Simulation summary

Task: estimate the SCAN+rVV10 result for ordered Zr₀.₅Ti₀.₅TaMo₃ (Amm2) (remark: doubtful: it includes the strain energy of another functional's geometry).
Answer: energy of formation -0.03 eV per atom

Task: estimate the PBEsol result for Al₂GaPAs₂ (P3m1) (+1.2% biaxial strain in the (0001) plane).
Answer: volume 22.4 Å³ per atom